Calculated properties

LDA gives a Pb atom occupying an Al lattice site (next to 1 Al and 11 Cu) in Al3Cu8 in C2/m (dopant: Pb, 16.7%) a density of states within about 0.4 eV of the Fermi level of 0.269 states/eV per atom.
r2SCAN gives a S atom occupying an O lattice site (6-fold site) in Ba2EuO6Ta in I4/m (sublattice concentration 1/18) (remark: doubtful: the run may have ended in a false, metastable or unconverged electronic or spin state) a density of states within about 0.4 eV of the Fermi level of 0.300 states/eV per atom and a largest spin moment on one atom of 6.099 μB.
PBEsol gives MnNi5Al2 in I4/mmm a density of states within about 0.4 eV of the Fermi level of 0.725 states/eV per atom, a spin polarisation near the Fermi level of 5.73 % and a largest spin moment on one atom of 3.279 μB.
HSE06 predicts that a neutral Si vacancy (site 2 of 3) in Ta4MoSi3C8 in P3m1 (48-atom cell) has a density of states within about 0.4 eV of the Fermi level of 0.287 states/eV per atom.
r2SCAN+rVV10 predicts that Ca3Cu7MgZn in R-3m has a density of states within about 0.4 eV of the Fermi level of 0.464 states/eV per atom.
r2SCAN+SOC gives a neutral Ga vacancy (next to 6 Ga, 4 Hf and 2 Mo) in Hf2MoGa5 in I4/mmm (32-atom cell) a density of states within about 0.4 eV of the Fermi level of 0.453 states/eV per atom.
PBEsol predicts that a neutral Ta vacancy in Ta2NbMo3 in P4/mmm (24-atom cell) has a density of states within about 0.4 eV of the Fermi level of 0.835 states/eV per atom.
PBEsol gives a Cd atom occupying a Ti lattice site (6-fold site) in η-carbide-type Cu2OTi4 (sublattice concentration 1/16) a density of states within about 0.4 eV of the Fermi level of 0.946 states/eV per atom, a spin polarisation near the Fermi level of -1.65 %, a net spin moment of the cell of 1.249 μB and a largest spin moment on one atom of 0.069 μB.
r2SCAN predicts that a neutral Pd-site vacancy in BaBiP2Pd4 in P4/mmm (cell size N_atoms = 32) has a density of states within about 0.4 eV of the Fermi level of 0.526 states/eV per atom.
rev-vdW-DF2 gives a N atom occupying a S lattice site (next to 3 Ta) in S2Se4Sn2Ta in P3m1 (sublattice concentration 1/8) a density of states within about 0.4 eV of the Fermi level of 0.299 states/eV per atom.
r2SCAN+SOC predicts that Hf substituting for Ca in Ca6YSe8 in I4/mmm (1 in 12) has a density of states within about 0.4 eV of the Fermi level of 0.001 states/eV per atom.
PBEsol+SOC predicts that fluorite-type NiSi2 has a density of states within about 0.4 eV of the Fermi level of 0.293 states/eV per atom.